According to rev-vdW-DF2, subsurface B interstitial at the Si-terminated (112) surface of tetragonal MoSi2 (1.2 B nm⁻², minimum-energy site for 2.15 Å ≤ depth ≤ 4.3 Å) has a B vibrational frequency (lowest of three modes, frozen lattice) of 471 1/cm, a ν_mid(B) (middle of 3 modes, fixed host) of 561 1/cm and a wavenumber ν̃ of the highest of three localised boron vibrations in a static lattice of 685 1/cm.